Computed values

According to PBEsol, KMgBO3 in C2/c (remark: doubtful) has a hole effective mass (harmonic mean over directions) of 2.786 m0.
According to PET-OMat-S (machine-learned potential), GaWCN in P3m1 has a Voigt–Reuss–Hill shear modulus of 55.38 GPa, a modulus of elasticity (Hill average) of 150.9 GPa, an elastic modulus C11 of 258.2 GPa, an elastic modulus C12 of 135.2 GPa, an elastic modulus C13 of 120.3 GPa and an elastic modulus C33 of 398.1 GPa.
At the PET-OMat-S (machine-learned potential) level, Hg₃STe₂ in P3m1 shows a Voigt–Reuss–Hill shear modulus of 13.00 GPa, a modulus of elasticity (Hill average) of 34.85 GPa, an elastic modulus C11 of 56.69 GPa, an elastic modulus C12 of 26.17 GPa, an elastic modulus C13 of 24.61 GPa and an elastic modulus C33 of 63.35 GPa.
According to LDA, CsCdBiBr₆ (cesium cadmium bismuth bromide) in P312 has a lowest q = 0 optical phonon frequency ν_opt (minus sign if imaginary) of 15.39 cm⁻¹, a direction-averaged optical dielectric constant of 3.745, a long-wavelength refractive index n∞ averaged over polarisation directions of 1.935 and an optical birefringence (extraordinary minus ordinary) of -0.200.
According to PBEsol+D3(BJ), CaSbO2Cl in P21/m (+2% biaxial strain in the (001) plane) has a computed band gap Eg of 3.2 eV.
At the r²SCAN level, the Au-Ag-In compound Au₃Ag₂In in P6̄m2 (under +0.75% shear between [112̄0] and [0001]) shows a lowest q = 0 optical phonon frequency ν_opt (minus sign if imaginary) of 29.53 cm⁻¹.
According to r²SCAN, IrRhCdPb in F-43m has a mass per unit volume of 14.69 g/cc, an average distance from each atom to its closest neighbor of 2.826 Å, a cell parameter a of 6.526 Å and a ⟨dNN⟩ (Pb site, 8-fold coordination) of 2.826 Å.
At the PBEsol level, Ga₃NP₂ in Imm2 shows a computed band gap Eg of 0.3 eV.
According to LDA, WC-type ZrS ((101̄0)-plane biaxial strain: -2%) has a lowest q = 0 optical phonon frequency ν_opt (minus sign if imaginary) of 343.1 cm⁻¹.
At the PBEsol level, Cs₂AuI (cesium gold iodide) in R3m shows a θD from elastic constants of 82.80 K.
According to HISS, the V-Al compound V₂Al in Cmcm has a lowest q = 0 optical phonon frequency ν_opt (minus sign if imaginary) of -172.4 cm⁻¹.
At the PBEsol level, NiGaO₃ (nickel gallium oxide) in P6₃/mmc ((112̄0)-plane biaxial strain: +0.5%) shows a density of electronic states g(E) within roughly 0.2 eV on either side of the Fermi level of 0.256 states/eV per atom, a spin polarization near the Fermi level of 99.29 %, a largest on-site spin moment of 0.768 μB, an energy relative to the unstrained structure of 0.320 meV/atom and a ⟨σ∥⟩ (tension positive) of 1.000 GPa.
At the BEEF-vdW level, LaIn₂BiTe₄ (lanthanum indium bismuth telluride) in P2/m ((001)-plane biaxial strain: +2.4%) shows a V/N of 39 Å³ per atom.
According to PET-OMat-S (machine-learned potential), Na₃AgBr₃I in Cm has a V/N of 37 Å³ per atom.
At the r²SCAN level, GaAl2Sb3 in Cmc21 shows a mass per unit volume of 4.625 g/cc, an average distance from each atom to its closest neighbor of 2.663 Å, a cell parameter a of 4.345 Å, a unit-cell edge length b of 22.57 Å, a length of lattice vector c of 7.162 Å and a ⟨dNN⟩ (Sb site, 4-fold coordination) of 2.669 Å.
According to PBEsol+DMFT, rutile MoO₂ has a max. long-lived d moment (PM state) of 1.633 μB and a maximum equal-time d-shell moment of 2.122 μB.
According to r²SCAN, BiGaO3 in Pcca (-0.75% biaxial strain in the (010) plane) has an energy relative to the unstrained structure of 0.616 meV/atom and a ⟨σ∥⟩ (tension positive) of -0.956 GPa.
At the PBEsol level, FrRhF₆ (francium rhodium fluoride) in R3̄ shows an elastic modulus C13 of 3.50 GPa, an elastic modulus C33 of 27.00 GPa, an elastic modulus C44 of 2.29 GPa, a largest on-site spin moment of 1.031 μB, a Poisson's ratio νH in the Hill approximation of 0.281 and a polycrystalline longitudinal sound velocity of 1.750 km/s.
At the PBEsol level, the Ta-Nb-Cd-Ag compound Ta₃Nb₃Cd₃Ag in Amm2 shows a density of electronic states g(E) within roughly 0.4 eV on either side of the Fermi level of 0.623 states/eV per atom, a Voigt–Reuss–Hill shear modulus of 56.15 GPa, a modulus of elasticity (Hill average) of 147.9 GPa, a Γ-point frequency of the computational cell's topmost phonon branch of 211.6 cm⁻¹, an excess enthalpy over a mechanical mixture of Amm2 Ta₆Cd₃Ag and Amm2 Nb₆Cd₃Ag of -1.359 meV/atom and a Poisson's ratio νH in the Hill approximation of 0.317.
At the MACE-MPA-0 (machine-learned potential) level, the Ca-Ni-In-Zn compound CaNi₂InZn₂ in P3̄m1 (constrained to the CaNi₂AgZn₂ lattice) shows a lowest q = 0 optical phonon frequency ν_opt (minus sign if imaginary) of 87.75 cm⁻¹.
At the PET-MAD-S 1.6 (machine-learned potential) level, Pb₅SnS₅Se in P3m1 shows a heat of formation of -0.7 eV atom⁻¹.
According to PBEsol+DMFT, NbPtSi₂ (niobium platinum silicide) in P4/nmm has a computed band gap Eg of 0.0 eV.
At the PBEsol level, SrPbCdO2Cl2 in Cm (remark: without LO-TO splitting) shows a top zone-centre optical mode of 533 cm⁻¹.
According to r²SCAN, the Hf-V-Co compound Hf₂V₃Co in R3̄m (under uniaxial strain of -1% in the [112̄0] direction) has a lowest q = 0 optical phonon frequency ν_opt (minus sign if imaginary) of 103.3 cm⁻¹.